Computed values

PBEsol gives polar Pca2₁ ZrO2 containing B on 6.25% of cation sites together with compensating O-site vacancies on 1.56% of O sites (fully relaxed Zr30B2O63 supercell, one special quasi-random structure) (remark: not checked against measurements) a ⟨ε∞⟩ of 5.33.

r2SCAN-D4//ωB97X-D3(BJ) gives the polar dissociation of an isolated TiF(OH) molecule to TiF⁺ and OH⁻ by electron impact (remark: not checked against measurements) a thermochemical threshold at 0 K of 10.69 eV.

B2GP-PLYP-D3(BJ)//ωB97X-D3(BJ) gives the gas-phase dissociative ionization e⁻ + SnH3(OMe) → SnH2(OMe)⁺ + H + 2 e⁻ (remark: not checked against measurements) a thermochemical threshold at 0 K of 10.31 eV.

HSE06 gives the Al(Si)-Ge(Si) associate in α-quartz SiO2 (P3221) (charge 0, spin 1/2, about C1 symmetry, nucleus: Si with 4 O at 1.59 to 1.62 Å, 3.5 Å from the atom with the most spin) (remark: HSE06, which gave the structure, may spread the hole too far; the isotropic part lacks core polarization) a ²⁹Si HFC Axx (principal value of smallest magnitude) of 1.77 MHz, a ²⁹Si principal hyperfine coupling constant (intermediate in magnitude) of 2.68 MHz and a ²⁹Si A-tensor eigenvalue of greatest magnitude of 2.78 MHz.

r2SCAN ΔSCF on r2SCAN+rVV10 geometries gives a Cl atom (bonded to B, and to Zn of the surface) of intact adsorbed BCl3 on amorphous InGaZnO4 with a surface OH density of 6.9 nm⁻² (coverage 0.86 × 10¹⁴ cm⁻²) (remark: not checked against measurements; one small patch, and a learned potential made the glass; the surface is metastable, as it has a lower form; a bond of the surface opens) a Cl 2p3/2 core-electron binding energy shift (ΔCEBE) relative to Cl bound to B in an isolated BCl3 molecule of -2.88 eV, a Cl 2p3/2 binding-energy shift excluding final-state relaxation, relative to Cl bound to B in gaseous BCl3 of -1.00 eV and a final-state relaxation contribution to the Cl 2p3/2 chemical shift from chlorine bonded to boron in the free BCl3 molecule of -1.88 eV.

r2SCAN gives a Zn atom (bonded to 4 O; 3.64 Å from the defect) at interstitial H (charge +1; as a hydroxyl; nearest metals Zn at 2.4 Å, Zn at 2.5 Å, Zn at 2.5 Å, Zn at 2.6 Å and Zn at 2.7 Å) in amorphous In-Zn-O with In:Zn = 1:5 (remark: not checked against measurements; a learned potential made the glass; includes a lasting rearrangement of the glass; without the cell's charged background, about 0.2 eV higher per unit of positive charge; with the core hole its sign may differ) an initial-state chemical shift of the Zn 1s binding energy from its mean in the defect-free film of 0.05 eV and a ΔEB(Zn 1s, initial state) with respect to the same site in the defect-free cell of 0.25 eV.

rev-vdW-DF2 predicts that the NO adlayer on the Ni/Si-terminated NiSi(010) surface (b < a < c) (supercell area of 1.16 nm²) has a work function Φ at 5.2 nm⁻² of 5.66 eV, an adsorbate Bader charge, averaged over the adlayer, at 5.2 adsorbates/nm² of -1.60 e, a work function Φ at 6.9 nm⁻² of 5.42 eV and an adsorbate Bader charge, averaged over the adlayer, at 6.9 adsorbates/nm² of -1.23 e.

r2SCAN predicts that chlorine at the (10-11)[1-210] symmetric tilt grain boundary in hcp ruthenium (Ru-site substitution at the site of greatest compression, GB area per solute 0.66 nm²) (remark: this method missed its lab check) has a ΔE_seg (bulk Ru substitutional reference, negative = exothermic segregation) of -0.69 eV.

r2SCAN-D4//PBE0-D3(BJ) gives the gas-phase reaction GaCl2(NEt2) → GaCl(NEt2) + Cl (remark: not checked against measurements) a BDE at 298 K of 415.3 kJ/mol.

r2SCAN + Boltzmann transport with a constant mean free path predicts that Zr2CuGe4 (Cmcm) (r2SCAN structure, axes c < a < b) (remark: this method missed its lab check; so anisotropic that a polycrystal's value can lie far from the mean) has a single-band carrier concentration at 295 K from the absolute value of the mean RH of 0.685 ×10²² cm⁻³ and a μH(295 K) per nm of mean free path of 3.94 cm²/(V s).

optB88-vdW//r2SCAN+rVV10 gives the reaction [C5H7O2]* + Mo(MeCp)(CO)2(NO) → [C5H7O2]Mo(MeCp)(CO)(NO)* + CO (Mo(MeCp)(CO)2(NO) = dicarbonyl(methylcyclopentadienyl)(nitrosyl)molybdenum) at a full inhibitor layer of acetylacetone (enol) (bound by Hacac → C5H7O2* + ½ H2; 3.4 per nm²), less one molecule per cell, on TiN(100) (clean surface) (surface cell area 1.78 nm²) (remark: not checked against measurements; other bonds change too) a reaction energy to the adsorbed products, relative to the separated reactants of 0.85 eV and a ΔE_rxn (separated reactants → separated products) of 1.03 eV.

ωB97M-V//ωB97X-D3(BJ) gives gaseous NbH⁻ (anion of: niobium monohydride) (remark: a ground state's spin is unsure) a multiplicity of the electronic ground state of 4.

HSE06 on r2SCAN geometries predicts that an O atom (bonded to 2 Ga and 2 Zn; 2.56 Å from the defect) at interstitial H (charge -1; as H on metal; nearest metals Zn at 1.7 Å, Zn at 1.7 Å, Ga at 2.6 Å, Zn at 2.7 Å and Ga at 3.0 Å) in amorphous In-Ga-Zn-O (In:Ga:Zn = 1:3:6) (remark: such values missed their lab check; a learned potential made the glass; usually not the lowest form at this charge) has a ¹⁷O quadrupolar coupling constant C_Q of -2.63 MHz.

HSE06 on r2SCAN geometries predicts that β-Ga2O3 (C2/m) with Nb on 8.33% of the Ga sites (3.2×10²¹ cm⁻³) (periodic array of neutral dopants, site beside 6 O, at the undoped r2SCAN lattice, site symmetry m, no spin-orbit coupling) (remark: not checked against measurements) has a computed mean energy of the second-lowest majority-spin impurity band in the gap (above the valence band edge) of 4.30 eV, a computed bottom of the second-lowest majority-spin impurity band in the gap (above the valence band edge) of 4.18 eV, a computed top of the second-lowest majority-spin impurity band in the gap (above the valence band edge) of 4.36 eV, a filling of the second-lowest majority-spin impurity band in the gap of 98 %, a share on Nb of the second-lowest majority-spin impurity band in the gap of 80 % and a 2nd-lowest majority-spin in-gap IB weight on Nb's neighbors of 11 %.

r2SCAN+rVV10 gives the reaction SiH2Cl2(g) → SiHCl2* + H* (dissociative adsorption; SiHCl2 goes to the Ge atom and H to the Si atom) at two bonded surface atoms (bare Si and bare Ge) on otherwise hydrogen-covered silicon (110) surface (1.25 nm² supercell) a bond distance of the new Si-Ge bond in the product state of 2.40 angstrom and a bond distance of the new H-Si bond in the product state of 1.49 angstrom.

RPBE predicts that O at a Σ = 19 (116)[1-10] symmetric tilt GB in body-centred cubic Mo (solute concentration at the boundary of 1 atom/0.61 nm²) (remark: only its sign in r2SCAN was checked against measurements) has a free-surface minus interface segregation energy per solute atom (Rice-Wang, negative = embrittling), with the solute at its as-cleaved surface site of -1.30 eV.